Formula; System; Method; Remark; Result
amorphous SiO2 slab bearing 4.1 OH per square nanometer of surface; "band of the bend of OH bonded to Si (mixed with the Si-O stretch of OH bonded to Si; motion of the slab's own bonds; the lower in wavenumber of 2 such; one mode per cell) at the reacting site before the step O-H* + SiPh(OMe)3 → O-SiPh(OMe)2* + MeOH, 1.5 nm² surface cell"; r2SCAN+rVV10; "not checked against measurements; one small patch, and a learned potential made the glass; less sure, as it couples to atoms that were held"; infrared intensity (per cell, field normal to the surface) 20 km/mol
clean 2×1-reconstructed Si(001) surface; band of the bend of GeH bonded to three Si (2 modes per cell) at the reacting site after the step AsH3(g) → AsH2* + H* (at neighbouring atoms of two dimers in one row (bare Ge and bare Ge)), 2.4 nm² surface cell; DFT-PBEsol; "not checked against measurements; the product may have lower forms; rough, from few k-points"; infrared intensity (per cell, summed over both in-plane directions) 780 km/mol